Relaxed structures from a DFT study of an adatom of Ni on free-standing monolayer MoS2 (2H) under 2% biaxial tension

They can include metastable forms and reference structures, such as a clean host or a free molecule. Learned potentials proposed many of the starting structures, and made any amorphous part.

A slab (Mo36NiS72, charge +1, net moment 1 μB), relaxed in HSE06:
109
Lattice="19.28 0 0 -9.64 16.697 0 0 0 19" pbc="T T F"
S 9.642 1.857 7.35
S 8.037 4.637 7.348
S 11.249 4.637 7.35
S 3.215 7.421 7.346
S 6.43 7.419 7.346
S 9.642 7.418 7.348
S 12.853 7.418 7.35
S -1.61 10.204 7.347
S 1.606 10.204 7.345
S 4.821 10.202 7.346
S -0.002 12.989 7.347
S 0.001 1.853 7.395
S 3.221 1.856 7.369
S 6.429 1.857 7.356
S 12.856 1.857 7.358
S 16.067 1.855 7.376
S -1.61 4.631 7.365
S 1.612 4.636 7.359
S 4.825 4.637 7.353
S 14.46 4.634 7.358
S -3.215 7.419 7.35
S -0.001 7.417 7.35
S -4.823 10.204 7.351
S 8.037 10.2 7.353
S 11.247 10.201 7.356
S -6.437 12.988 7.369
S -3.222 12.991 7.355
S 3.217 12.989 7.35
S 6.431 12.983 7.359
S 9.643 12.98 7.369
S -8.039 15.773 7.401
S -4.827 15.777 7.369
S -1.608 15.772 7.351
S 1.607 15.772 7.35
S 4.824 15.776 7.365
S 8.035 15.77 7.395
Mo 3.225 0.018 8.912
Mo 6.433 0.003 8.886
Mo 9.64 0.001 8.879
Mo 12.848 0.001 8.886
Mo 16.054 0.006 8.912
Mo 19.276 0.002 8.911
Mo 1.629 2.794 8.902
Mo 4.83 2.788 8.891
Mo 8.038 2.785 8.88
Mo 11.246 2.784 8.881
Mo 14.456 2.785 8.896
Mo 17.662 2.791 8.912
Mo -3.217 5.57 8.886
Mo 0.001 5.566 8.886
Mo 3.22 5.571 8.881
Mo 6.432 5.567 8.877
Mo 9.642 5.565 8.877
Mo 12.852 5.565 8.881
Mo -4.821 8.348 8.879
Mo -1.608 8.349 8.877
Mo 1.608 8.349 8.875
Mo 4.822 8.347 8.874
Mo 8.035 8.344 8.877
Mo 11.247 8.344 8.88
Mo -3.215 11.131 8.879
Mo -0.001 11.132 8.874
Mo 3.214 11.13 8.875
Mo 6.425 11.123 8.881
Mo 9.64 11.12 8.891
Mo 12.854 11.125 8.886
Mo -4.824 13.917 8.892
Mo -1.608 13.916 8.879
Mo 1.606 13.915 8.877
Mo 4.82 13.913 8.886
Mo 8.035 13.89 8.902
Mo 11.237 13.895 8.912
S 3.235 1.874 10.431
S 6.44 1.859 10.414
S 9.641 1.856 10.409
S 12.843 1.856 10.416
S 16.051 1.864 10.434
S 4.83 4.649 10.411
S 8.037 4.64 10.407
S 11.245 4.639 10.409
S 14.454 4.647 10.416
S -1.614 4.66 10.421
S 1.62 4.66 10.416
S -3.214 7.428 10.409
S 0.001 7.427 10.407
S 3.217 7.428 10.405
S 6.428 7.42 10.405
S 9.64 7.416 10.407
S 12.853 7.42 10.409
S -4.816 10.198 10.41
S -1.606 10.205 10.405
S 1.606 10.204 10.402
S 4.816 10.197 10.405
S 8.029 10.19 10.411
S 11.25 10.19 10.415
S -6.419 12.968 10.422
S -3.21 12.985 10.411
S 0 12.985 10.405
S 3.208 12.982 10.407
S 6.414 12.964 10.416
S 9.635 12.958 10.431
S -4.8 15.772 10.422
S -1.6 15.769 10.41
S 1.6 15.767 10.409
S 4.797 15.765 10.421
S 0.015 1.919 10.454
S -7.996 15.748 10.459
S 7.985 15.724 10.454
Ni 19.246 0.02 11.655

A slab (Mo36NiS72, net moment 2 μB), relaxed in HSE06:
109
Lattice="19.28 0 0 -9.64 16.697 0 0 0 19" pbc="T T F"
S -0.001 1.867 7.409
S 3.218 1.858 7.389
S 6.427 1.856 7.378
S 9.638 1.857 7.369
S 12.847 1.856 7.374
S 16.054 1.86 7.38
S -1.614 4.644 7.375
S 1.613 4.639 7.382
S 4.821 4.638 7.378
S 8.031 4.637 7.369
S 11.243 4.638 7.366
S 14.455 4.641 7.371
S -3.213 7.425 7.363
S 0.002 7.421 7.37
S 3.215 7.423 7.369
S 6.427 7.418 7.37
S 9.638 7.418 7.366
S 12.85 7.419 7.365
S -4.816 10.201 7.363
S -1.604 10.205 7.364
S 1.61 10.205 7.367
S 4.82 10.203 7.37
S 8.031 10.198 7.375
S 11.247 10.198 7.371
S -6.424 12.977 7.375
S -3.211 12.987 7.37
S 0.003 12.988 7.366
S 3.219 12.989 7.375
S 6.434 12.983 7.385
S 9.638 12.973 7.38
S -8.023 15.763 7.409
S -4.816 15.774 7.381
S -1.604 15.769 7.369
S 1.606 15.769 7.369
S 4.821 15.776 7.385
S 8.031 15.767 7.415
Mo 0.007 0.004 8.909
Mo 3.24 0.014 8.922
Mo 9.64 0 8.896
Mo 12.843 -0.001 8.902
Mo 16.043 0.029 8.921
Mo 1.632 2.798 8.922
Mo 4.825 2.786 8.912
Mo 8.035 2.785 8.899
Mo 11.241 2.786 8.896
Mo 14.449 2.789 8.906
Mo 17.636 2.803 8.911
Mo -3.219 5.579 8.896
Mo -0.001 5.571 8.902
Mo 3.216 5.576 8.902
Mo 6.429 5.566 8.899
Mo 9.639 5.565 8.894
Mo 12.848 5.568 8.893
Mo -4.82 8.348 8.891
Mo 4.821 8.348 8.897
Mo 8.034 8.342 8.897
Mo 11.246 8.342 8.894
Mo -1.607 8.352 8.892
Mo 1.608 8.352 8.895
Mo -6.417 11.12 8.896
Mo -3.21 11.128 8.892
Mo 0.002 11.132 8.892
Mo 3.213 11.13 8.897
Mo 6.421 11.123 8.902
Mo 9.641 11.119 8.906
Mo -4.815 13.911 8.902
Mo -1.602 13.913 8.895
Mo 1.606 13.915 8.897
Mo 4.822 13.915 8.908
Mo 8.047 13.88 8.921
Mo 11.246 13.872 8.911
Mo -3.202 16.694 8.902
S 3.231 1.865 10.446
S 6.439 1.854 10.43
S 9.639 1.856 10.424
S 12.838 1.858 10.427
S 16.041 1.877 10.442
S 4.826 4.649 10.43
S 8.035 4.639 10.425
S 11.244 4.64 10.422
S -1.621 4.662 10.428
S 1.615 4.661 10.433
S 14.451 4.652 10.423
S -3.215 7.43 10.421
S -0.001 7.43 10.422
S 3.214 7.43 10.426
S 6.428 7.42 10.424
S 9.641 7.417 10.422
S 12.853 7.42 10.419
S -4.812 10.197 10.421
S -1.605 10.204 10.419
S 1.606 10.205 10.422
S 4.815 10.199 10.426
S 8.029 10.19 10.427
S 11.255 10.189 10.423
S -6.412 12.962 10.427
S -3.205 12.981 10.421
S 0.001 12.985 10.422
S 3.209 12.984 10.425
S 6.421 12.967 10.433
S 9.647 12.954 10.443
S -4.795 15.765 10.432
S -1.598 15.765 10.425
S 1.6 15.767 10.426
S 4.8 15.773 10.433
S -0.016 1.922 10.454
S -7.983 15.722 10.454
S 7.996 15.748 10.46
Ni 0.036 0.02 11.637

A slab (Mo36NiS72, charge +1, net moment 1 μB), relaxed in rev-vdW-DF2:
109
Lattice="19.4005 0 0 -9.7003 16.8013 0 0 0 19" pbc="T T F"
S 6.469 1.869 7.448
S 9.701 1.869 7.442
S 12.934 1.87 7.448
S 4.853 4.666 7.447
S 8.085 4.668 7.442
S 11.316 4.668 7.443
S 14.547 4.667 7.448
S -3.236 7.47 7.441
S -0.001 7.469 7.441
S 3.235 7.469 7.441
S 6.468 7.466 7.442
S 9.7 7.466 7.443
S 12.931 7.467 7.442
S -4.851 10.266 7.442
S -1.617 10.269 7.439
S 1.616 10.268 7.439
S 4.849 10.265 7.442
S 8.085 10.265 7.448
S 11.314 10.265 7.448
S -3.233 13.068 7.443
S 0.001 13.069 7.439
S 3.233 13.068 7.442
S -1.614 15.869 7.442
S 1.616 15.869 7.442
S 0.001 1.874 7.477
S 3.238 1.868 7.461
S 16.164 1.869 7.462
S -1.621 4.671 7.453
S 1.62 4.671 7.452
S -6.465 13.063 7.454
S 6.465 13.063 7.454
S 9.7 13.063 7.462
S -8.077 15.864 7.478
S -4.845 15.869 7.454
S 4.846 15.869 7.454
S 8.078 15.864 7.478
Mo 0.001 0 8.995
Mo 3.251 0.004 9.011
Mo 6.476 0.001 8.994
Mo 9.701 0.001 8.99
Mo 12.926 0.001 8.994
Mo 16.151 0.005 9.012
Mo 1.63 2.814 9.01
Mo 4.856 2.803 9.001
Mo 8.087 2.802 8.992
Mo 11.315 2.803 8.992
Mo 14.546 2.804 9.002
Mo 17.772 2.814 9.011
Mo -3.239 5.608 8.993
Mo 0 5.607 8.995
Mo 3.238 5.607 8.993
Mo 6.47 5.601 8.991
Mo 9.7 5.6 8.991
Mo 12.93 5.602 8.992
Mo -4.852 8.401 8.989
Mo -1.618 8.403 8.988
Mo 1.617 8.403 8.988
Mo 4.85 8.4 8.989
Mo 8.083 8.397 8.992
Mo 11.316 8.397 8.992
Mo -6.464 11.193 8.994
Mo -3.232 11.2 8.989
Mo 0 11.201 8.987
Mo 3.232 11.2 8.989
Mo 6.463 11.193 8.994
Mo 9.699 11.194 9.002
Mo -4.845 13.998 8.997
Mo -1.614 14.001 8.989
Mo 1.615 14.001 8.989
Mo 4.845 13.998 8.997
Mo 8.078 13.983 9.011
Mo 11.322 13.984 9.012
S 6.478 1.869 10.542
S 9.701 1.868 10.539
S 12.924 1.869 10.543
S -1.625 4.691 10.544
S 1.624 4.69 10.544
S 4.856 4.675 10.542
S 8.086 4.668 10.539
S 11.314 4.669 10.54
S 14.544 4.676 10.543
S -3.236 7.475 10.538
S -0.001 7.477 10.538
S 3.234 7.474 10.538
S 6.466 7.466 10.539
S 9.699 7.464 10.54
S 12.933 7.468 10.539
S -4.845 10.263 10.539
S -1.615 10.269 10.535
S 1.615 10.268 10.535
S 4.844 10.262 10.538
S 8.079 10.257 10.543
S 11.32 10.258 10.543
S -6.451 13.05 10.546
S 6.451 13.049 10.546
S -3.225 13.064 10.539
S 0.001 13.066 10.536
S 3.226 13.064 10.539
S -4.826 15.864 10.546
S -1.609 15.866 10.539
S 1.61 15.866 10.539
S 4.828 15.864 10.546
S 0.002 1.92 10.58
S 3.247 1.875 10.552
S 16.155 1.875 10.552
S 9.7 13.052 10.552
S -8.039 15.842 10.582
S 8.04 15.842 10.58
Ni 0 0 11.561

A slab (Mo36NiS72), relaxed in rev-vdW-DF2:
109
Lattice="19.4005 0 0 -9.7003 16.8013 0 0 0 19" pbc="T T F"
S 0 1.866 7.489
S 3.235 1.868 7.476
S 6.466 1.868 7.467
S 9.7 1.867 7.464
S 12.935 1.868 7.468
S 16.165 1.868 7.476
S -1.618 4.667 7.469
S 1.618 4.667 7.469
S 4.85 4.665 7.468
S 8.084 4.667 7.464
S 11.317 4.667 7.464
S 14.55 4.665 7.468
S -3.233 7.467 7.463
S 0 7.465 7.464
S 3.234 7.468 7.463
S 6.467 7.467 7.464
S 9.7 7.467 7.464
S 12.933 7.467 7.464
S -4.85 10.267 7.463
S -1.616 10.267 7.462
S 1.617 10.267 7.461
S 4.85 10.267 7.463
S 8.085 10.268 7.467
S 11.316 10.268 7.467
S -6.467 13.067 7.468
S -3.234 13.068 7.464
S 0 13.067 7.461
S 3.235 13.068 7.464
S 6.467 13.067 7.469
S 9.7 13.065 7.476
S -8.084 15.868 7.488
S -4.849 15.869 7.469
S -1.616 15.868 7.463
S 1.616 15.868 7.463
S 4.85 15.869 7.469
S 8.084 15.868 7.489
Mo 0 0 9.007
Mo 3.247 0.007 9.025
Mo 6.472 -0.001 9.013
Mo 9.7 0 9.01
Mo 12.929 -0.001 9.014
Mo 16.154 0.007 9.026
Mo 1.629 2.808 9.026
Mo 4.854 2.802 9.02
Mo 8.085 2.801 9.012
Mo 11.316 2.801 9.013
Mo 14.547 2.802 9.021
Mo 17.771 2.808 9.026
Mo -3.235 5.605 9.014
Mo 0 5.602 9.016
Mo 3.235 5.605 9.014
Mo 6.468 5.601 9.012
Mo 9.7 5.6 9.012
Mo 12.933 5.601 9.013
Mo -4.85 8.401 9.01
Mo -1.617 8.402 9.01
Mo 1.617 8.402 9.01
Mo 4.85 8.401 9.01
Mo 8.083 8.399 9.012
Mo 11.317 8.399 9.012
Mo -6.464 11.197 9.013
Mo -3.232 11.2 9.01
Mo 0 11.201 9.009
Mo 3.232 11.2 9.01
Mo 6.464 11.197 9.013
Mo 9.7 11.196 9.02
Mo -4.848 14 9.016
Mo -1.615 14 9.01
Mo 1.616 14 9.01
Mo 4.848 14 9.016
Mo 8.083 13.986 9.025
Mo 11.318 13.986 9.025
S 0 1.922 10.621
S 3.242 1.871 10.572
S 6.473 1.866 10.562
S 9.7 1.866 10.559
S 12.928 1.866 10.563
S 16.159 1.871 10.572
S -1.622 4.68 10.566
S 1.622 4.679 10.566
S 4.853 4.672 10.562
S 8.085 4.667 10.559
S 11.316 4.667 10.56
S 14.548 4.672 10.563
S -3.234 7.472 10.559
S 0 7.471 10.559
S 3.234 7.472 10.559
S 6.466 7.468 10.559
S 9.7 7.466 10.559
S 12.934 7.468 10.559
S -4.846 10.265 10.559
S -1.616 10.268 10.557
S 1.616 10.268 10.557
S 4.847 10.265 10.559
S 8.081 10.262 10.562
S 11.32 10.262 10.562
S -6.458 13.056 10.565
S -3.229 13.065 10.559
S 0 13.066 10.557
S 3.23 13.065 10.559
S 6.459 13.056 10.565
S 9.7 13.058 10.571
S -8.034 15.839 10.62
S 8.035 15.839 10.62
S -4.836 15.866 10.565
S -1.613 15.866 10.559
S 1.613 15.866 10.559
S 4.836 15.866 10.565
Ni -0.001 -0.001 11.539
